## F-containing O vacancy near the interface of Al2O3 on an As-terminated In0.5Ga0.5As(001) surface, 1.8 Å into the amorphous Al2O3 from interface 1, the upper As-terminated (001) face of In0.5Ga0.5As against Al2O3
HISS results
remark: one site in one model; a metastable level in HSE06; the same calculation in HSE06 missed its lab check
thermodynamic charge-state transition energy (0/-1) from the valence band top of In0.5Ga0.5As: 0.52 eV

## In-vacancy defect near the interface of pseudomorphically strained In0.5Ga0.5As on InP(001), 6.7 Å into the InP from interface 1, at a site bonded to 4 P
HSE06 results
remark: one site in one model; a metastable level; the defect moves or rebonds away from this site; this method missed its lab check
thermodynamic charge-state transition energy (+3/+2) from the valence band top of In0.5Ga0.5As: 0.22 eV
(+3/+2) charge transition level below the CBM of In0.5Ga0.5As: 0.30 eV
thermodynamic charge-state transition energy (+3/+2) from the valence band top of InP: 0.68 eV
(+3/+2) charge transition level below the CBM of InP: 0.64 eV

## As-vacancy defect near the interface of pseudomorphically strained In0.5Al0.5As on In0.5Ga0.5As(001), 2.2 Å into the In0.5Al0.5As from interface 1, at a site bonded to 2 Al + 2 In
HISS results
remark: one site in one model; one charge is only metastable; the defect moves or rebonds away from this site; includes a wider rearrangement of the stack; not converged with the cell's size; the same calculation in HSE06 missed its lab check
thermodynamic charge-state transition energy (-2/-3) from the valence band top of In0.5Ga0.5As: 1.27 eV